At the DFT-PBEsol level, Ba2SeH2 (space group I4/mmm) shows a bulk modulus of 38 GPa.
At the rVV10 level, a two-dimensional crystal of Bi5SbS4Te5 (space group Cm) (1 layer) shows an electron affinity of 4.95 eV.
According to DFT-HSE06, a neutral Pt vacancy (next to 5 Pt and 5 Ti) in Ti3Pt5 (space group P4/mmm) (32-atom cell) has a density of states within about 0.4 eV of the Fermi level of 0.406 states/eV per atom.
At the optB86b-vdW level, chalcopyrite AlCuS2 shows a calculated widest gap near the Fermi level of 1.836 eV and a calculated gap between filled and empty levels of 1.836 eV. Measurements on it find a band gap of 3.49 eV (chalcopyrite).
According to HSE12s, In-site Sn in a sheet of InS (1 in 18) (remark: doubtful) has a net spin moment of the cell of 1 μB.
At the DFT-r2SCAN level, Ge-site As in chalcopyrite CdGeP2 (space group I-42d) (1 in 8) shows a substitution energy of 1.51 eV.
At the N12 level, CoMoP2 (space group P63/mmc) (remark: doubtful) shows a density of states within about 0.2 eV of the Fermi level of 0.481 states/eV per atom.
At the DFT-PBEsol level, a (0001) slab of Zn4AgAu2 (space group R-3m) (13.8 Å film) shows a calculated band gap of 0.00 eV.